Computed values

[DFT (r2SCAN)] FePd9Ag2 (space group P4/mmm), neutral Pd vacancy (site 2 of 4), 24-atom cell: avg. 1NN radial relaxation around the defect (+ outward, − inward) = -0.031 angstrom, largest displacement of a host atom = 0.092 angstrom
[DFT (r2SCAN)] Co2Fe9Pt (space group P4/mmm), neutral point defect Pt_Fe (next to 4 Co and 10 Fe), 24-atom simulation cell (remark: doubtful: the result may have an error that comes from the set-up or the analysis): avg. 1NN radial relaxation around the defect (+ outward, − inward) = 0.030 angstrom
[DFT (r2SCAN)] Sr4Nb3O10 (space group I4/mmm), neutral Nb vacancy (site 1 of 2), 34-atom cell: avg. 1NN radial relaxation around the defect (+ outward, − inward) = 0.120 angstrom, largest displacement of a host atom = 0.327 angstrom
[DFT (r2SCAN)] HfIr6Si4 (space group P-6m2), neutral point defect Hf_Ir (12-fold site), 33-atom simulation cell: avg. 1NN radial relaxation around the defect (+ outward, − inward) = 0.050 angstrom, largest displacement of a host atom = 0.173 angstrom
[r2SCAN+rVV10] SeTe3W2 (space group P-3m1), neutral point defect W_Te (site 1 of 3), 48-atom simulation cell: avg. 1NN radial relaxation around the defect (+ outward, − inward) = -0.303 angstrom, largest displacement of a host atom = 0.310 angstrom
[DFT (r2SCAN)] GeMgO6Y2 (space group R-3), neutral point defect V_Mg, 40-atom simulation cell: avg. 1NN radial relaxation around the defect (+ outward, − inward) = 0.080 angstrom, largest displacement of a host atom = 0.302 angstrom
[DFT (r2SCAN)] Zr7C3N4 (space group Cm), neutral C vacancy (site 2 of 3), 42-atom cell: avg. 1NN radial relaxation around the defect (+ outward, − inward) = 0.108 angstrom, largest displacement of a host atom = 0.116 angstrom
[DFT (r2SCAN)] HCrO2 (space group Cc), neutral Cr vacancy, 32-atom cell: avg. 1NN radial relaxation around the defect (+ outward, − inward) = 0.063 angstrom, largest displacement of a host atom = 1.345 angstrom